[r2SCAN+rVV10] α-cristobalite SiO2(101) with a single-silanol density of 4.9 nm⁻², band of the C-C stretch of CH bonded to two C and Hf (mixed with the bend of CH bonded to two C and Hf; 2 modes per cell) at the reacting site after the step O-H* + HfCp(NMe2)3 → O-Hf(C5H5)(NMe2)2* + HNMe2, cell area 1.6 nm² (remark: such values missed their lab check in r2SCAN+rVV10; the product may have lower forms): harmonic frequency ω of the band's lowest-frequency mode = 1389 cm-1, max. harmonic freq. in the band = 1395 cm-1
[r2SCAN+rVV10] dimerized Si(100) slab (2×1 reconstruction, one terminal H per dimer atom), band of the umbrella of CH3 bonded to N (2 modes per cell) at the reacting site after the step Si-H* + Mo(NtBu)2(NMe2)2 → Si-Mo(NtBu)2(NMe2)* + HNMe2, cell area 1.2 nm² (remark: the product may have lower forms): harmonic frequency ω of the band's lowest-frequency mode = 1415 cm-1, max. harmonic freq. in the band = 1440 cm-1
[r2SCAN+rVV10] (0001)-oriented β-Si3N4 with 6.0 NH2 and 6.0 NH surface species per nm², band of the Si-N stretch of NH2 bonded to Hf and Si (the higher in wavenumber of 2 such; 3 modes per cell) at the reacting site after the step N-H* + HfBr4 → N-HfBr3* + HBr, cell area 1.5 nm² (remark: such values missed their lab check in r2SCAN+rVV10; the product may have lower forms): harmonic frequency ω of the band's lowest-frequency mode = 786 cm-1, max. harmonic freq. in the band = 840 cm-1, ν̃_harm (E ⊥ surface) = 828 cm-1, harmonic frequency ω as probed by a surface-parallel IR field = 814 cm-1
[r2SCAN+rVV10] clean Ru(0001) surface, band of the bend of CH bonded to two C and Co (mixed with the C-C stretch of CH bonded to two C and Co; the highest in wavenumber of 6 such; 2 modes per cell) at the reacting site after the step CoCp(CO)2 → Co(C5H5)(CO)* + CO*, cell area 1.0 nm² (remark: such values missed their lab check in r2SCAN+rVV10; the product may have lower forms): harmonic frequency ω of the band's lowest-frequency mode = 1435 cm-1, max. harmonic freq. in the band = 1441 cm-1